Within LAK on r²SCAN geometries, a Zn atom (bonded to 5 O; 3.13 Å from the defect) at interstitial H (charge +1; as a hydroxyl; nearest metals Ga at 2.5 Å, Ga at 2.6 Å, In at 2.6 Å, Ga at 2.9 Å and Zn at 3.1 Å) in amorphous InGaZnO4 (remark: such values missed their lab check; a learned potential made the glass) is found to have a C_Q(⁶⁷Zn) of 30.4 MHz.

Within rev-vdW-DF2//r²SCAN+rVV10, the reaction Ga(HCOO)* + 2 F* → Ga vacancy + GaF2(HCOO)(g) at a top Ga atom (originally bonded to 5 F) on five-coordinate site of GaF₃(011̄2) (2.01 nm² surface cell) (remark: not checked against measurements) is found to have an etch product desorption energy of 4.31 eV.

Within r²SCAN with HSE06 band edges, C on O's site in HfZrO4 (space group Cmmm) (on the 4g site with 1 Hf + 2 Zr neighbours at a mean 2.10 Å) (remark: such peaks were too low in GaN) is found to have a free-to-bound emission peak (radiative electron capture, initial q = 0) of 1.76 eV.

the gas-phase reaction AlMe(OMe)2 → AlMe(OMe) + OMe was studied in a collision-limit estimate on PBE0-D3(BJ) (remark: not checked against measurements), where its log10 of an upper bound on the high-pressure rate constant in s⁻¹ at 200 °C equals -30.9, its log10 of an upper bound on the high-pressure rate constant in s⁻¹ at 300 °C equals -22.3 and its log10 of an upper bound on the high-pressure rate constant in s⁻¹ at 400 °C equals -16.2.

Within optB88-vdW//rev-vdW-DF2, CH₃Cl(ads) on Ru(0001) (remark: the same calculation in rev-vdW-DF2 missed its lab check on binding energies) is found to have a harmonic ΔG_ads at 200 °C, 10 Pa of 0.42 eV, a harmonic ΔG_ads at 300 °C, 10 Pa of 0.64 eV and a harmonic ΔG_ads at 400 °C, 10 Pa of 0.85 eV.

Within transition-state theory on HSE06-D3(BJ)//r²SCAN+rVV10, the reaction SiMe3(NMe2) → SiMe3* + NMe2* (SiMe3(NMe2) = (dimethylamino)trimethylsilane) on m-ZrO₂(1̄11) hydroxylated with 4.5 bridging OH nm⁻² (10 Pa gas pressure, 1.33 nm² cell) (remark: r2SCAN+rVV10 missed its lab check on sticking probabilities; includes a rearrangement of the surface; the saddle may be that of another motion; with estimated vibrations) is found to have a log10[k(250 °C)/s⁻¹] for the adsorbed precursor state reacting of -0.8.

An O atom (of a hydroxyl; neighbours In at 2.14 Å (which has 6 O), In at 2.15 Å (5 O); H at 0.963 Å; 0.96 Å from the defect) at interstitial H (charge -1; as a hydroxyl; nearest metals In at 2.6 Å, In at 2.6 Å, In at 2.8 Å, Zn at 3.1 Å and In at 3.2 Å) in a-InGaZnO (In:Ga:Zn = 2:2:1) was studied in HSE06 ΔSCF on r²SCAN geometries (remark: a learned potential made the glass; metals trap two of the electrons, and in HSE06 such forms are almost never as stable as charge +1; includes a lasting rearrangement of the glass; without the cell's charged background, about 0.2 eV higher per unit of positive charge), where its E_B(O 1s) − ⟨E_B(O 1s, defect-free film)⟩ equals 0.74 eV.

Within PBEsol on HSE06 geometries, Pt on Si's site next to interstitial F in diamond cubic Si (space group Fd-3m) (charge 0, spin 1/2, about Cs symmetry, nucleus: Si with 4 Si at 2.33 to 2.36 Å, 3.86 Å from the atom with the most spin, mean of 2 alike) (remark: not a gapped ground state in this method; sensitive to the k-mesh) is found to have a net unpaired spin inside the atomic Voronoi polyhedron of 0.018 electrons.

N₂H₄ on the Hf/N-terminated (100) surface of HfN was studied in rev-vdW-DF2 (remark: this method missed its lab check on binding energies; the program warned about an electronic state), where its harmonic ΔG_ads at 200 °C, 10 Pa equals -0.15 eV, its harmonic ΔG_ads at 300 °C, 10 Pa equals 0.10 eV and its harmonic ΔG_ads at 400 °C, 10 Pa equals 0.36 eV.

the reaction Ta(CH3O)3N* → Ta(CH3O)3* + N* on N-terminated ε-TaN(10-11) was studied in RPBE//rev-vdW-DF2 (remark: this method puts whole depositions too far uphill), where its energy change of the surface reaction, each species adsorbed on its own equals 0.74 eV.

Pt substituting for one Mo atom at a depth of 5.0 Å in Si-terminated tetragonal MoSi₂(112) was studied in rev-vdW-DF2 (remark: this method missed its lab check on pure metals), where its formation energy of substitutional Pt on the Mo site (referenced to the elemental solids) equals 1.29 eV.

the reaction H2O* + F* → HF* + OH* on Mo(110) precovered with 10.7 F per nm² (1.12 nm² cell) was studied in harmonic transition-state theory on rev-vdW-DF2 (remark: this method missed its lab check on clean surfaces' barriers; an adsorbed state may be short-lived; the layer has a lower arrangement that the search missed; the layer rearranges into a higher form than its reference, and a lower one may exist), where its log10 of the backward rate constant in site⁻¹ s⁻¹ at 300 °C and unit coverages equals 10.0.

Within HISS, a Si3≡Si• dangling bond near the HfSiO₄/Si(001) interface (0.5 Å into the Si from interface 2, the lower (001) face of Si against HfSiO4, total charge +1, reaction: Si-H + H on an anion → bare Si + H2) (remark: one path at one site in one model; the H2 is bound to the site; the same calculation in HSE06 missed its lab check) is found to have an activation energy for the reverse reaction, E_a,r of 0.09 eV.

the reaction [Au(H₂O)₂]⁺ + CH₂N₅⁻ ⇌ [Au(CH₂N₅)(H₂O)] + H₂O in water (ligand, in any protonation state: 5-aminotetrazolate) was studied in PBE0-D3(BJ)/SMD//B3LYP-D4 with no outer waters (remark: the same calculation in ωB97M-V/SMD missed its lab check; the method's mean absolute error on like measurements is 8.8 log units), where its decadic logarithm of the complexation constant at 25 °C equals 18.1.

Within scalar-relativistic r²SCAN, an isolated pair of neutral Ag and Pt atoms (lowest electronic state found) is found to have an energy gap between the two lowest electronic configurations found at 1.1 Å of 0.21 eV, an energy gap between the two lowest electronic configurations found at 1.2 Å of 0.02 eV, an energy gap between the two lowest electronic configurations found at 1.3 Å of 0.21 eV, an energy gap between the two lowest electronic configurations found at 1.4 Å of 0.46 eV, an energy gap between the two lowest electronic configurations found at 1.5 Å of 0.58 eV and an energy gap between the two lowest electronic configurations found at 1.6 Å of 0.55 eV.

Within r²SCAN-D4//ωB97X-D3(BJ), the gas-phase dissociative electron attachment e⁻ + Ir(NH3) → Ir⁻ + NH3 (remark: not checked against measurements) is found to have a thermochemical reaction threshold ΔE(0 K) of -0.56 eV.

regular network In-O bond near the interface of a-In₂O₃ with an a-HfO₂ overlayer (0.5 Å into the amorphous In2O3 from interface 1, total charge 0, reaction: among the atoms of In-O + H2, a step that breaks In-O, In-O, In-O, In-O, In-O, In-O and H-H and forms In-O, In-O, In-O, In-H, In-H, In-O, In-O, In-O and O-H) was studied in RPBE (remark: one path at one site in one model; not checked against measurements), where its initial-state energy relative to the isolated neutral site and gas-phase H₂ equals 1.55 eV and its E_FS − E(site⁰) − E(H₂, gas) equals 1.24 eV.

Within scalar-relativistic r²SCAN, the isolated neutral Sr–W diatomic system (lowest-lying state found, taken as positive with the positive pole at W) is found to have a dipole moment at a separation of 0.8 Å of -1.16 D, a dipole moment at a separation of 0.9 Å of -0.57 D, a dipole moment at a separation of 1 Å of -0.56 D, a dipole moment at a separation of 1.1 Å of -0.41 D, a dipole moment at a separation of 1.2 Å of -0.36 D and a dipole moment at a separation of 1.3 Å of -0.50 D.

the reaction Ni(Me-amd)2(g) + Si2H6(g) → NiSi2(s) + HMe-amd(g) + CH3NCCH2(g) + CH2NH(g) + 3 H2(g) (HMe-amd: N,N'-dimethylacetamidine, Me-amd: N,N'-dimethylacetamidinate) was studied in ωB97M(2) with measured sublimation enthalpies and rev-vdW-DF2's formation energy of the solid (remark: the same calculation in ωB97M-V missed its lab check), where its 298 K reaction enthalpy equals 0.59 eV.

Within r²SCAN+rVV10, SiHMe3 adsorbed on fluorinated β-Ga2O3(010), with 2.9 terminal F and 8.7 bridging F per nm² (non-dissociative adsorption, θ = 0.73 nm⁻²) (remark: the surface is metastable, as it has a lower form; at best metastable, as a reacted form is lower in r2SCAN+rVV10) is found to have a slab deformation energy of 0.36 eV, an adsorbate contribution to the deformation energy of 0.18 eV, an interaction energy (E_int) of the distorted fragments, adsorbate and surface of -1.74 eV and a nonlocal correlation contribution to the adsorption energy (dispersion) of -0.32 eV.

C(Al) in wurtzite aluminium nitride (charge -2, spin 1/2, about Cs symmetry, nucleus: Al with 4 N at 1.89 to 1.98 Å and 1 C at 2.13 Å, 2.13 Å from the atom with the most spin, mean of 2 alike) was studied in DFT-HSE06 (remark: this charge is never the stable one; the isotropic part lacks core polarization), where its a_iso(²⁷Al) equals -11.7 MHz and its axial hyperfine coupling constant b of ²⁷Al with A∥ = a + 2b equals 2.23 MHz.

The etch reaction NiCl2(s) + 2 iPrOH(g) → Ni(OiPr)2(g) + 2 HCl(g) of solid NiCl₂ (space group R-3m) was studied in HSE06-D3(BJ)//r²SCAN+rVV10 (remark: only r2SCAN+rVV10 has a lab check's verdict), where its energy change of the overall reaction per etched atom equals 4.05 eV.

the gas-phase reaction LiBr → Li + Br was studied in a collision-limit estimate on PBE0-D3(BJ) (remark: not checked against measurements), where its log10 of an upper bound on the high-pressure rate constant in s⁻¹ at 200 °C equals -28.8, its log10 of an upper bound on the high-pressure rate constant in s⁻¹ at 300 °C equals -21.2 and its log10 of an upper bound on the high-pressure rate constant in s⁻¹ at 400 °C equals -15.8.

Within DFT (LDA), Sr-alloyed rock-salt MgO containing 8 Sr in place of Mg per 16 formula units (one SQS supercell relaxed to zero stress, P1 symmetry, a_pc ≤ b_pc ≤ c_pc, monodomain, fixed-strain response at T = 0 K) (remark: not checked against measurements; r2SCAN+rVV10 misses the rise in permittivity seen in real (Be,Mg)O films) is found to have a dielectric constant along b between fields of ±1 MV/cm of 14.7, a polarization change ΔP along b under a field of 1 MV/cm applied in the stiffer sense of 1.21 μC/cm², a stored energy density ∫E dP from 0 to 1 MV/cm along b, on the stiffer side of the P–E curve of 0.60 J/cm³, a b-axis polarisation at 1 MV/cm relative to zero field (softer sense) of 1.23 μC/cm² and an energy-storage density W at E = 1 MV/cm (E ∥ b, softer polarity) of 0.62 J/cm³.